zirconium digermanide (021) (Cmcm) on top of GST(0001) (P-3m1) / r2SCAN+rVV10 (remark: this method failed a lab check: work of separation) / ideal work of separation 0.456 J/m2
rubidium chloride (100) (Fm-3m) on top of tantalum oxynitride (100) (P21/c), coincidence cell 2 / r2SCAN+rVV10 / ideal work of separation 0.361 J/m2 / minimum interfacial distance 2.56 Å / interfacial dipole energy -1.13 eV
chromium(110) (Im-3m) on top of zinc(10-10) (P63/mmc), coincidence cell 2 / r2SCAN+rVV10 / ideal work of separation 3.14 J/m2 / minimum interfacial distance 2.53 Å / work function difference (Cr minus Zn) 0.402 eV
pentamolybdenum trisilicide (110) (I4/mcm) on top of germanium telluride (110) (Fm-3m) / r2SCAN+rVV10 (remark: this method failed a lab check: work of separation) / ideal work of separation 2.40 J/m2
zinc selenide (100) (F-43m) on top of strontium oxide (100) (Fm-3m), coincidence cell 2 / r2SCAN+rVV10 / ideal work of separation 0.755 J/m2 / minimum interfacial distance 1.89 Å / interfacial dipole energy 1.42 eV
magnesium(10-11) (P63/mmc) on top of V6Si5(010) (Ibam), coincidence cell 3 / r2SCAN+rVV10 / ideal work of separation 2.20 J/m2 / minimum interfacial distance 2.63 Å / work function difference (Mg minus V6Si5) -0.935 eV
Mg3P2O8(011) (P21/c) on top of zinc tungstate (110) (P2/c) / r2SCAN+rVV10 / ideal work of separation 0.695 J/m2 / minimum interfacial distance 1.89 Å / interfacial dipole energy 0.254 eV
Cs2Se3(110) (Cmc21) on top of AgScSe2(0001) (P-3m1) / r2SCAN+rVV10 / ideal work of separation 0.765 J/m2 / minimum interfacial distance 2.61 Å / interfacial dipole energy -0.923 eV
iron(110) coating on strontium molybdate (001) / r2SCAN+rVV10 (remark: this method failed a lab check: a work of adhesion's change between two substrates) / ideal work of separation 1.24 J/m2 / effective work of adhesion min(W_sep, 2γ_metal) 1.24 J/m2 / equilibrium wetting angle θ_eq 124 degrees
indium(101) coating on niobium nitride (001) / r2SCAN+rVV10 / ideal work of separation 1.18 J/m2 / effective work of adhesion min(W_sep, 2γ_metal) 1.03 J/m2 / equilibrium wetting angle θ_eq 0 degrees / metal–substrate distance 2.70 Å
Fm-3m Pd(100) on C2/c Lu2SiO5(11-1) / r2SCAN+rVV10 (remark: this method failed a lab check: work of separation) / ideal work of separation 1.29 J/m2
titanium nitride (100) (Fm-3m) on top of Na3OCl(100) (Pm-3m), coincidence cell 2 / r2SCAN+rVV10 (remark: this method failed a lab check: work of separation) / ideal work of separation 0.672 J/m2
dimolybdenum nitride (100) (I41/amd) on top of gold(111) (Fm-3m), coincidence cell 3 / r2SCAN+rVV10 / ideal work of separation 2.61 J/m2 / minimum interfacial distance 2.74 Å / work function difference (Mo2N minus Au) -1.05 eV
Pm-3m PbTiO3(110) on Fd-3m Ge(110), fit 2 / r2SCAN+rVV10 / ideal work of separation 1.50 J/m2 / minimum interfacial distance 1.88 Å / interfacial dipole energy -1.36 eV
Nb4AlC3(0001) (P63/mmc) on top of lanthanum dihydride (111) (Fm-3m) / r2SCAN+rVV10 / ideal work of separation 2.34 J/m2 / minimum interfacial distance 1.99 Å / work function difference (Nb4AlC3 minus LaH2) 2.09 eV
LaMg(110) (Pm-3m) on top of zinc germanium arsenide (110) (I-42d) / r2SCAN+rVV10 (remark: this method failed a lab check: work of separation) / ideal work of separation 2.21 J/m2
Ba4As2O(001) (I4/mmm) on top of zinc oxide (10-10) (P63mc) / r2SCAN+rVV10 / ideal work of separation 1.69 J/m2 / minimum interfacial distance 2.41 Å / interfacial dipole energy -1.73 eV
copper(110) (Fm-3m) on top of rubidium calcium fluoride (110) (Pm-3m) / r2SCAN+rVV10 (remark: this method failed a lab check: work of separation) / ideal work of separation 0.775 J/m2
Pmmn Cu3Ge(100) on Pm-3m NbRh3(111) / r2SCAN+rVV10 / ideal work of separation 4.27 J/m2 / minimum interfacial distance 2.50 Å / work function difference (Cu3Ge minus NbRh3) -0.204 eV
Y4C5(110) (Pbam) on top of copper(100) (Fm-3m), coincidence cell 2 / r2SCAN+rVV10 / ideal work of separation 2.37 J/m2 / minimum interfacial distance 1.98 Å / work function difference (Y4C5 minus Cu) -0.946 eV
AuSn(10-10) (P63/mmc) on top of YGa2(10-11) (P6/mmm) / r2SCAN+rVV10 / ideal work of separation 1.75 J/m2 / minimum interfacial distance 2.49 Å / work function difference (AuSn minus YGa2) 0.205 eV
cadmium bromide (0001) (P63mc) [4H polytype] on top of cadmium metaarsenate (10-10) (P-31m) / r2SCAN+rVV10 / ideal work of separation 0.209 J/m2 / minimum interfacial distance 3.10 Å / interfacial dipole energy -0.347 eV
boron nitride (0001) (P63/mmc) on top of indium antimonide (111)A (F-43m), coincidence cell 2 / r2SCAN+rVV10 / ideal work of separation 0.316 J/m2 / minimum interfacial distance 3.53 Å / interfacial dipole energy -0.261 eV
sodium(100) (Im-3m) on top of titanium monoxide (20-1) (C2/m) / r2SCAN+rVV10 / ideal work of separation 0.790 J/m2 / minimum interfacial distance 2.36 Å / work function difference (Na minus TiO) 0.138 eV